Crystal, Space group, Case, Theory, Remark, Result
Heusler Co2MnSn, -, "Ge_Mn center, 1 in every 8 substituted", r²SCAN, -, DOS within ~0.4 eV of E_F 0.494 states/eV per atom; near-E_F spin polarization -0.77 %; net spin magnetisation per cell 38.92 μ_B; maximum site-projected spin moment 3.537 μ_B
Ga2In2P3Sb, Pm, "Se_Sb center, 1 in every 4 substituted", TM, doubtful: it includes the strain energy of another functional's geometry, substitutional energy -1.25 eV
AsLaPt, P63/mmc, "Pb_As center, 1 in every 12 substituted", OFR2, -, DOS within ~0.4 eV of E_F 0.306 states/eV per atom
BaBiCdPSr, Cmc21, -, r2SCAN+SOC, doubtful: it includes the strain energy of another functional's geometry, formation energy per atom -1.01 eV/atom
(11-20)-oriented Bi2HgSn surface, R-3m, 6.6 Å thin film, HSE, doubtful: it includes the strain energy of another functional's geometry, surface energy per unit area 0.34 J m-2
1T-HfS2, -, "Fe_Hf center, 1 in every 9 substituted", TASK, -, theoretical energy gap between occupied and unoccupied states 0.000 eV
F4K2Pd, P4/mmm, "V_F^{0} center, 28-atom host supercell", HSE, doubtful, theoretical largest E_g near the Fermi energy 2.863 eV
BrHIY, R3m, "two-dimensional structure, 3L", HSE06+D3, -, theoretical smallest valence-to-conduction band gap at the same k-point 4.056 eV
C4Ge3Si, P-6m2, "Ge_i^{0} center, 32-atom host supercell", rVV10, "doubtful: the moment doesn't fit the electron count, so bands are partly filled on this k-mesh", net spin magnetisation per cell 0.625 μ_B; maximum site-projected spin moment 0.033 μ_B
Ag3Pd5Sn4Zr4, P-43m, -, r²SCAN, -, formation energy per atom -0.51 eV/atom
(001)-oriented Co5FeMn6 surface, Immm, 5.9 Å thin film, GGA-PBEsol, -, magnetization M 1.83 Bohr magnetons per atom
(110)-oriented AlMnPtRh surface, F-43m, 4.3 Å thin film, r²SCAN, -, work function φ 4.69 eV